Simulation summary

## GeCO₄ [Cc, #9]
PBE results
formation energy from the elements: -1.21 eV atom⁻¹

## Pd₂Ni₃ [I4/mmm, #139]
SevenNet-0 (machine-learned potential) results
remark: doubtful: it relaxed to a cell whose proportions differ from the given one's by over 8%
formation energy from the elements: 0.04 eV atom⁻¹

## InGaSeTe [Fmmm, #69]
r2SCAN results
formation energy from the elements: -0.46 eV atom⁻¹

## MoReSe4 [P-6m2]
rev-vdW-DF2 results
formation energy from the elements: -0.38 eV atom⁻¹

## TiCr2Ge6 [C222]
SevenNet-l3i5 (machine-learned potential) results
formation energy from the elements: -0.13 eV atom⁻¹

## YSc₄InN₆ [Cm, #8]
rSCAN results
remark: doubtful: it includes the strain energy of another functional's geometry
formation energy from the elements: -1.77 eV atom⁻¹

## ordered Ge₀.₇₅Sn₀.₂₅ [P2/m, #10]
PBE results
formation energy from the elements: 0.06 eV atom⁻¹

## LiInIr4O8 [F-43m]
PBE results
formation energy from the elements: -0.74 eV atom⁻¹

## GaAs [P63/mmc]
LDA results
formation energy from the elements: -0.03 eV atom⁻¹
experiment: GaAs (F-43m): formation enthalpy = -71 kJ/mol, or -0.368 eV/atom (298 K)

## β-tin nitride
PBE results
remark: doubtful: it includes the strain energy of another functional's geometry
formation energy from the elements: 0.33 eV atom⁻¹

## SnWO5 [Pm]
PBE results
formation energy from the elements: -1.74 eV atom⁻¹

## nickel antimonide [P6₃/mmc, #194], wurtzite starting geometry
LAK results
remark: doubtful: it includes the strain energy of another functional's geometry
formation energy from the elements: 0.13 eV atom⁻¹
experiment: NiSb (γ, P63/mmc): formation enthalpy = -66.2 kJ/mol, or -0.343 eV/atom